{"formula": "SrGeO3", "sg": "R32", "xc": "MACE-MPA-0+D3(BJ) (machine-learned potential)", "heat of formation [eV/atom]": -2.2}
{"formula": "ReTiS4", "case": "two-dimensional structure", "xc": "GGA-PBE", "heat of formation [eV/atom]": -0.9}
{"formula": "BaSrYTaO6", "sg": "F-43m", "xc": "GGA-PBE", "heat of formation [eV/atom]": -3.2}
{"formula": "W3MoS8", "sg": "Imm2", "xc": "GGA-PBEsol", "remark": "doubtful: it includes the strain energy of another functional's geometry", "heat of formation [eV/atom]": -0.9}
{"formula": "InGa2SbBi2", "sg": "P3m1", "xc": "AM05", "remark": "doubtful: it includes the strain energy of another functional's geometry", "heat of formation [eV/atom]": 0.0}
{"formula": "ZnCuMg2O4", "sg": "P4mm", "xc": "SevenNet-l3i5 (machine-learned potential)", "heat of formation [eV/atom]": -1.8}
{"formula": "WTeSe", "case": "sheet", "xc": "GGA-PBE", "heat of formation [eV/atom]": -0.3}
{"formula": "Si3GeN4SeO", "sg": "P1", "xc": "GGA-PBEsol", "heat of formation [eV/atom]": -1.1}
{"formula": "Al5InPAs5", "sg": "Cm", "xc": "r²SCAN", "heat of formation [eV/atom]": -0.6}
{"formula": "TeSiO4", "sg": "Cmmm", "xc": "SevenNet-l3i5 (machine-learned potential)", "heat of formation [eV/atom]": -1.5}
{"formula": "In5AlAs6", "sg": "Cm", "xc": "r2SCAN+D4", "remark": "doubtful: it includes the strain energy of another functional's geometry", "heat of formation [eV/atom]": -0.4}
{"formula": "In2MgGeO6", "sg": "P-6m2", "xc": "GGA-PBEsol", "heat of formation [eV/atom]": -1.8}
{"formula": "WTeSO9", "sg": "P3m1", "xc": "GGA-PBEsol", "remark": "doubtful: it includes the strain energy of another functional's geometry", "heat of formation [eV/atom]": -0.8}
{"formula": "IrNi5Cu2Al8", "sg": "Cmmm", "xc": "PET-OMat-S (machine-learned potential)", "heat of formation [eV/atom]": -0.6}
{"formula": "Zr2SnSrO6", "sg": "Pmm2", "xc": "MACE-MPA-0 (machine-learned potential)", "heat of formation [eV/atom]": -3.0}
{"formula": "monoclinic indium monoselenide", "experiment": "InSe (phase not stated): formation enthalpy -118 kJ/mol (298.15 K)", "xc": "PET-OMat-S (machine-learned potential)", "remark": "doubtful: it includes the strain energy of another functional's geometry", "heat of formation [eV/atom]": -0.5}